{"formula": "gas-phase dissociative ionization e⁻ + Te(OH)(OtBu) → Te(OtBu) + OH⁺ + 2 e⁻", "xc": "PBE0-D3(BJ)//ωB97X-D3(BJ)", "remark": "not checked against measurements", "0 K thermochemical threshold energy [eV]": 15.72}
{"formula": "amorphous multicomponent oxide with In, Ga and Zn cations in a mole ratio of 3:2:1", "case": "In atom (bonded to 5 O; 3.14 Å from the defect) at interstitial H (charge +1; as a hydroxyl; nearest metals Ga at 2.5 Å, In at 2.7 Å, Zn at 2.8 Å, Ga at 3.1 Å and In at 3.1 Å)", "xc": "LAK on r2SCAN geometries", "remark": "such values missed their lab check, which had only other elements; a learned potential made the glass; includes a lasting rearrangement of the glass", "QCC C_Q for In-115 [MHz]": 264}
{"formula": "β-Ga2O3", "case": "bismuth incorporated on the gallium sublattice, charge +1, spin 1/2, on the Ga site with 6 O at a mean 2.00 Å, about Cs symmetry, nucleus: O with 2 Ga at 1.84 Å and 1 Bi at 2.14 Å, 2.14 Å from the atom with the most spin", "xc": "HSE06", "site-projected net spin of p character (PAW sphere) [electrons]": 0.096}
{"formula": "aminated monoclinic HfO2(001), with 3.8 bridging NH2 and 3.8 bridging OH per nm²", "case": "reaction N-H* + SiH3(NiPr2) → N-SiH3* + HNiPr2 (first ligand exchange), 1.06 nm² surface cell", "xc": "rev-vdW-DF2//r2SCAN+rVV10", "remark": "not checked against measurements", "reactant adsorption energy (negative if bound) [eV]": -0.64, "energy of reaction ΔEr (reactants and products both separated) [eV]": 0.78, "ΔE from infinitely separated reactants to infinitely separated products for the best of the sites tested [eV]": -0.22, "reaction energy from isolated reactants to adsorbed products (before desorption) [eV]": -0.12, "energy required to desorb the gaseous product [eV]": 0.90}
{"formula": "cubic Sc2O3", "case": "interstitial nitrogen atom", "xc": "r2SCAN with HSE06 band edges", "remark": "a lower state may be missing; the guest may have taken a host atom's site; a further charge may be stable", "minimum stable charge state [e]": -3}
{"formula": "Si dangling bond (backed by two O and one Si) with added Cl near the interface of SiO2 on Si(001) (model 2)", "case": "0.9 Å into the a-SiO2 from interface 1", "xc": "HSE06", "remark": "one site in one model", "spin-only total magnetic moment of the supercell, charge state 0 [μ_B]": 0.00, "closest-neighbor bond length of the Cl atom, to Si, charge state 0 [Å]": 2.071, "IAO charge of the Cl atom, charge state 0 [e]": -0.30}
{"formula": "gas-phase DEA to SnF(hmds) forming SnF + hmds⁻", "case": "hmds: bis(trimethylsilyl)amido", "xc": "PBE0-D3(BJ)//ωB97X-D3(BJ)", "remark": "not checked against measurements", "0 K thermochemical threshold energy [eV]": 1.04}
{"formula": "bare TiO2 anatase (101) surface", "case": "F atom (bonded to N; one of 3 alike) of intact adsorbed NF3, θ = 0.86 nm⁻²", "xc": "HSE06 ΔSCF on r2SCAN+rVV10 geometries", "remark": "its lab check passed, but had no case like this; at best metastable, as a reacted form is lower; less sure, as electrons probably drifted into a level that the hole pulls down", "F 1s binding energy (referenced to the vacuum level of the adsorbate-free surface, calibrated to one measured line) [eV]": 694.16}